First-principles data

## PdAg₃Au₂ intermetallic in P6/mmm
r2SCAN results
palladium 4d occupation number per atom: 9.5
palladium 4d band centre (filled states only, Fermi level at zero): -2.03 eV
silver 4d occupation number per atom: 9.9
silver 4d band centre (filled states only, Fermi level at zero): -4.66 eV
gold 5d occupation number per atom: 9.8
gold 5d band centre (filled states only, Fermi level at zero): -4.19 eV

## yttrium copper magnesium selenide (YCuMgSe₃) in P2₁/m
r2SCAN results
yttrium 4d occupation number per atom: 1.8
copper 3d occupation number per atom: 9.8
occupied Cu 3d band centre relative to the VBM: -2.26 eV
selenium 4p occupation number per atom: 5.0
occupied Se 4p band centre relative to the VBM: -3.02 eV

## RbF·2H2O in Pmc21
r2SCAN+rVV10 results
fluorine 2p occupation number per atom: 5.7
occupied F 2p band centre relative to the VBM: -1.49 eV

## LaFeZr2N4 in Cmcm
r2SCAN results
lanthanum 5d occupation number per atom: 1.5
lanthanum 5d band centre (filled states only, Fermi level at zero): -3.91 eV
lanthanum 4f occupation number per atom: 0.3
lanthanum 4f band centre (filled states only, Fermi level at zero): -2.61 eV
iron 3d occupation number per atom: 6.4
iron 3d band centre (filled states only, Fermi level at zero): -3.07 eV

## francium rubidium lutetium fluoride (Fr₂RbLuF₆) in Fm-3m
r2SCAN results
fluorine 2p occupation number per atom: 5.7
occupied F 2p band centre relative to the VBM: -1.88 eV

## Y₃RuRh₂ intermetallic in Cmmm
r2SCAN results
yttrium 4d occupation number per atom: 2.0
yttrium 4d band centre (filled states only, Fermi level at zero): -2.19 eV
ruthenium 4d occupation number per atom: 7.5
ruthenium 4d band centre (filled states only, Fermi level at zero): -1.58 eV
rhodium 4d occupation number per atom: 8.4
rhodium 4d band centre (filled states only, Fermi level at zero): -2.28 eV

## Sc4IrAu3 in P4/mmm
r2SCAN results
scandium 3d occupation number per atom: 1.8
scandium 3d band centre (filled states only, Fermi level at zero): -2.68 eV
iridium 5d occupation number per atom: 8.2
iridium 5d band centre (filled states only, Fermi level at zero): -3.13 eV
gold 5d occupation number per atom: 9.6
gold 5d band centre (filled states only, Fermi level at zero): -5.23 eV

## LaNiIrSn₂ intermetallic in P4/nmm
r2SCAN results
lanthanum 5d occupation number per atom: 2.2
lanthanum 5d band centre (filled states only, Fermi level at zero): -2.57 eV
lanthanum 4f occupation number per atom: 0.2
lanthanum 4f band centre (filled states only, Fermi level at zero): -1.77 eV
nickel 3d occupation number per atom: 8.9
nickel 3d band centre (filled states only, Fermi level at zero): -1.85 eV

## Ba₂Pd₄AgBi₃ intermetallic in P-4m2
r2SCAN+rVV10 results
bismuth 6s occupation number per atom: 1.7
bismuth 6s band centre (filled states only, Fermi level at zero): -11.18 eV
bismuth 6p occupation number per atom: 3.8
bismuth 6p band centre (filled states only, Fermi level at zero): -2.82 eV

## LiCuCO3 in Ibca
r2SCAN results
copper 3d occupation number per atom: 9.7
occupied Cu 3d band centre relative to the VBM: -1.59 eV
carbon 2p occupation number per atom: 1.4
occupied C 2p band centre relative to the VBM: -7.97 eV
oxygen 2p occupation number per atom: 4.9
occupied O 2p band centre relative to the VBM: -5.32 eV

## LaCu9Si4 in I4/mcm
r2SCAN results
silicon 3p occupation number per atom: 3.3
silicon 3p band centre (filled states only, Fermi level at zero): -4.37 eV

## MoCoIr₂ intermetallic in Amm2
r2SCAN results
molybdenum 4d occupation number per atom: 5.2
molybdenum 4d band centre (filled states only, Fermi level at zero): -3.56 eV
cobalt 3d occupation number per atom: 7.7
cobalt 3d band centre (filled states only, Fermi level at zero): -2.54 eV
iridium 5d occupation number per atom: 7.9
iridium 5d band centre (filled states only, Fermi level at zero): -3.96 eV

## MnFePt14 in Amm2
r2SCAN results
manganese 3d occupation number per atom: 5.5
manganese 3d band centre (filled states only, Fermi level at zero): -3.05 eV
iron 3d occupation number per atom: 6.4
iron 3d band centre (filled states only, Fermi level at zero): -4.12 eV
platinum 5d occupation number per atom: 9.0
platinum 5d band centre (filled states only, Fermi level at zero): -3.43 eV

## sodium barium tin telluride (Na₂BaSnTe₄) in I-42m
r2SCAN+rVV10 results
barium 5p occupation number per atom: 6.0
occupied Ba 5p band centre relative to the VBM: -13.43 eV
tin 5s occupation number per atom: 1.4
occupied Sn 5s band centre relative to the VBM: -7.96 eV
tin 5p occupation number per atom: 2.3
tellurium 5s occupation number per atom: 1.8

## C₄H₂KN₅O₆ in P2₁/c
r2SCAN+rVV10 results
potassium 3p occupation number per atom: 6.0
occupied K 3p band centre relative to the VBM: -11.66 eV
carbon 2p occupation number per atom: 2.5
occupied C 2p band centre relative to the VBM: -5.20 eV
oxygen 2p occupation number per atom: 4.4
occupied O 2p band centre relative to the VBM: -3.55 eV

## Ti₃CuGa₃ intermetallic in C2/m
r2SCAN results
gallium 4p occupation number per atom: 2.5
gallium 4p band centre (filled states only, Fermi level at zero): -3.21 eV